Simulation summary

Q: What does r2SCAN give for NiNa2F4 in Pbam?
A: The ρ_calc is 3.66 g/cm3, the E_compound − E_competing phases is 2 meV per atom and the atomization energy per atom is 4.16 eV atom⁻¹.

Task: estimate the r2SCAN+rVV10 result for LiNbO2 in P63/mmc.
Answer: ρ_calc 5.80 g/cm3 and atomization energy per atom 6.18 eV atom⁻¹

In experiments on TaC (fcc, Fm-3m), the density is 14.5 g/cm³.
Task: estimate the PBEsol result for TaC in P63/mmc.
Answer: ρ_calc 14.68 g/cm3, E_compound − E_competing phases 10 meV per atom and DOS at the Fermi level 0.19 per eV per atom

In experiments on IrPS (pyrite type), the density is 9.4 g/cm³ (298 K, X-ray density).
Q: What does r2SCAN give for IrPS in Pmn21?
A: The ρ_calc is 9.04 g/cm3, the E_compound − E_competing phases is 36 meV per atom and the atomization energy per atom is 5.34 eV atom⁻¹.

Q: What does r2SCAN+U give for TiMn2O6 in P42/mnm?
A: The ρ_calc is 4.85 g/cm3.

Task: estimate the r2SCAN+rVV10 result for ordered AlAs0.25P0.75 in P63mc.
Answer: ρ_calc 2.73 g/cm3, E_compound − E_competing phases 8 meV per atom and atomization energy per atom 4.28 eV atom⁻¹

Q: What does r2SCAN+rVV10 give for ZnMgGe2As4 in I-4?
A: The ρ_calc is 4.75 g/cm3, the E_compound − E_competing phases is 19 meV per atom and the atomization energy per atom is 3.25 eV atom⁻¹.

Q: What does r2SCAN give for YHo5N4 in P-3m1?
A: The ρ_calc is 9.01 g/cm3, the E_compound − E_competing phases is 35 meV per atom and the DOS at the Fermi level is 0.24 per eV per atom.

Q: What does r2SCAN+rVV10 give for Zn2TeSe in R3m?
A: The ρ_calc is 5.55 g/cm3, the E_compound − E_competing phases is 31 meV per atom and the atomization energy per atom is 2.79 eV atom⁻¹.

Task: estimate the r2SCAN+rVV10 result for CsLiBe2I4Br2 in P1.
Answer: ρ_calc 4.10 g/cm3 and atomization energy per atom 3.07 eV atom⁻¹

Task: estimate the PBEsol result for BiAuCu2PdMg in Cm.
Answer: ρ_calc 10.99 g/cm3, E_compound − E_competing phases 119 meV per atom and DOS at the Fermi level 0.20 per eV per atom

Task: estimate the r2SCAN result for Al3BC in P63/mmc.
Answer: ρ_calc 2.85 g/cm3, E_compound − E_competing phases 8 meV per atom and atomization energy per atom 5.11 eV atom⁻¹

Q: What does r2SCAN give for CuYTe2 in P3m1?
A: The ρ_calc is 6.00 g/cm3, the E_compound − E_competing phases is 31 meV per atom and the atomization energy per atom is 4.20 eV atom⁻¹.

Task: estimate the r2SCAN result for TiLi2S3 in C2/m.
Answer: ρ_calc 2.66 g/cm3, E_compound − E_competing phases -40 meV per atom and atomization energy per atom 4.34 eV atom⁻¹

As measured, SiC (phase not stated, 6-layer polytype) has a density of 3.22 g/cm³ (ceramic, hot-pressed armor grade SiC-N, mixed 6H, 15R, 3C polytypes). As measured, SiC (zincblende, F-43m) has a cohesive energy of 6.15 eV per atom.
Q: What does r2SCAN give for 8H-SiC?
A: The ρ_calc is 3.22 g/cm3, the E_compound − E_competing phases is -300 meV per atom and the atomization energy per atom is 6.44 eV atom⁻¹.

Q: What does r2SCAN give for Mg4Ca3Li2C6P5 in R3m?
A: The ρ_calc is 2.22 g/cm3, the E_compound − E_competing phases is 27 meV per atom, the atomization energy per atom is 4.68 eV atom⁻¹ and the DOS at the Fermi level is 0.10 per eV per atom.